First-principles data

Within rev-vdW-DF2, hexagonal PCl3 in P63 is found to have an enthalpy of formation of -0.82 eV atom⁻¹. TiGeO4 in P21/c was studied in DFT-PBEsol, where its average volume per atom equals 10.1 Å3/atom. marcasite-type RuAs2 in Pnnm (at 4 GPa) was studied in DFT-PBEsol, where its maximum distance from Ru to its first-shell neighbors equals 2.453 angstrom and its volumetric change equals -2.239 %. HfNbC2 in Imma was studied in MACE-MPA-0 (machine-learned potential), where its G_Hill equals 195.2 GPa, its modulus of elasticity (Hill average) equals 482.1 GPa, its frequency of the highest optical mode at Γ in the computed cell equals 717.6 1/cm, its ΔE vs. P4/mmm order equals -5.508 meV/atom, its isotropic Poisson ratio (VRH) equals 0.235 and its v_L (polycrystal) equals 7.406 km s⁻¹. Within PW91, trigonal SrCeO3 in P3m1 is found to have a hole effective mass (harmonic mean over directions) of 3.118 mₑ. Within DFT-PBE, cubic BaTiO3 in Pm-3m (under uniaxial strain of +2% in the [001] direction, other dimensions fixed) is found to have an electron band mass of 0.63 mₑ. Measurements on BaTiO3 (P4mm) find an electron mass of 6.5 m_e (n-type). monoclinic In3As2Sb in Pm was studied in DFT-PBE, where its bulk modulus B equals 44 GPa. tetragonal CoAu6Si in P4/mmm was studied in SevenNet-0 (machine-learned potential) (remark: doubtful: it relaxed to a cell whose proportions differ from the given one's by over 8%), where its frequency of the highest optical mode at Γ in the computed cell equals 194.0 1/cm. orthorhombic CdZnH2F2 in Cmmm was studied in PBE+D3(BJ), where its average volume per atom equals 11.9 Å3/atom. LuAlO3 in Imma was studied in PBE0@PBE, where its computed band gap E_g equals 7.11 eV. Within DFT-PBE, monoclinic ordered AlP0.75As0.25 in Cm is found to have a hole effective mass (harmonic mean over directions) of 0.318 mₑ, a G_Hill of 45.22 GPa, a modulus of elasticity (Hill average) of 113.8 GPa, an isotropic Poisson ratio (VRH) of 0.259 and an empirically predicted hardness H_V of 6.828 GPa. hexagonal Pd6TlBBi in P-6 was studied in SevenNet-l3i5 (machine-learned potential), where its average volume per atom equals 16.4 Å3/atom. Within DFT-PBEsol, an ultrathin sheet of MoS2 (remark: doubtful) is found to have a hole effective mass (harmonic mean over directions) of 2.944 mₑ. Within DFT (LDA), orthorhombic W2MoVS8 in Pmm2 (biaxial ε_∥ = -1.5%, (010) plane) is found to have a computed band gap E_g of 0.00 eV. Within optB88-vdW, a sheet of FeBr2 is found to have an E_vac − E_F of 5.60 eV. rhombohedral HfSSe in R3m was studied in DFT-PBEsol, where its average volume per atom equals 23.5 Å3/atom.